First-principles data

When FeTiTe (F-43m) is calculated with DFT-r2SCAN, the shear modulus μ is 83 GPa and the Young's modulus is 212 GPa.
When MgSc7Cr8Te8O48 (P-1) is calculated with r2SCAN+U, the shear modulus μ is 91 GPa and the Young's modulus is 231 GPa.
When Mn3Fe (Pmmm, orthorhombic) is calculated with DFT-r2SCAN, the shear modulus μ is 55 GPa and the Young's modulus is 135 GPa.
When Ti3InB (Pm-3m, cubic) is calculated with r2SCAN+rVV10, the shear modulus μ is 103 GPa and the Young's modulus is 246 GPa.
When YPt3P (P4mm) is calculated with DFT-r2SCAN, the shear modulus μ is 72 GPa and the Young's modulus is 191 GPa.
When Ra3Ga2O6 (I4/mmm, tetragonal) is calculated with DFT-r2SCAN, the shear modulus μ is 42 GPa and the Young's modulus is 109 GPa.
We ran DFT-r2SCAN on Na3CuI4 (Pmn21, orthorhombic) and found that its shear modulus μ is 3 GPa and its Young's modulus is 8 GPa.
We ran DFT-r2SCAN on Au3Zn (Pm-3m, cubic) and found that its shear modulus μ is 18 GPa and its Young's modulus is 53 GPa.
We ran r2SCAN+rVV10 on Sc3AlN (Pm-3m, cubic) and found that its shear modulus μ is 95 GPa and its Young's modulus is 225 GPa. In experiments on it, the Young's modulus is 249 GPa (cubic).
When Y6Bi17TiO36 (P1) is calculated with DFT-r2SCAN, the shear modulus μ is 26 GPa and the Young's modulus is 66 GPa.
We ran DFT-r2SCAN on Ag13Zn2 (P-1) and found that its shear modulus μ is 20 GPa and its Young's modulus is 56 GPa.
When Sr2B2O5 (P21/c) is calculated with DFT-r2SCAN, the shear modulus μ is 32 GPa and the Young's modulus is 84 GPa.
When Y16Bi15VO48 (P1, triclinic) is calculated with DFT-r2SCAN, the shear modulus μ is 35 GPa and the Young's modulus is 85 GPa.
We ran DFT-r2SCAN on MgSb2O6 (Pbcn) and found that its shear modulus μ is 81 GPa and its Young's modulus is 205 GPa.
When LiSc3Ru2 (P-3m1, trigonal) is calculated with DFT-r2SCAN, the shear modulus μ is 42 GPa and the Young's modulus is 112 GPa.
We ran DFT-r2SCAN on DyY2Ni (Pnma, orthorhombic) and found that its shear modulus μ is 19 GPa and its Young's modulus is 51 GPa.
When CuNb4Te2Se6 (C2/m, monoclinic) is calculated with DFT-r2SCAN, the shear modulus μ is 19 GPa and the Young's modulus is 49 GPa.
We ran DFT-r2SCAN on Mo2CuP (C2/m) and found that its shear modulus μ is 82 GPa and its Young's modulus is 221 GPa.
When Ca11Pb(O2)6F12 (P1, triclinic) is calculated with DFT-r2SCAN, the shear modulus μ is 41 GPa and the Young's modulus is 107 GPa.
We ran DFT-r2SCAN on Sc7CrV8O32 (C2) and found that its shear modulus μ is 48 GPa and its Young's modulus is 130 GPa.
When ErFe8Al4 (I4/mmm, tetragonal) is calculated with DFT-r2SCAN, the shear modulus μ is 64 GPa and the Young's modulus is 164 GPa.
We ran DFT-r2SCAN on Cu2SnSe2S (Cc) and found that its shear modulus μ is 26 GPa and its Young's modulus is 70 GPa.
When CaPt2Zn4 (P42/mnm, tetragonal) is calculated with DFT-r2SCAN, the shear modulus μ is 29 GPa and the Young's modulus is 79 GPa.
We ran r2SCAN+D4 on Ta3SiTe6 (Pnma) and found that its shear modulus μ is 25 GPa and its Young's modulus is 61 GPa.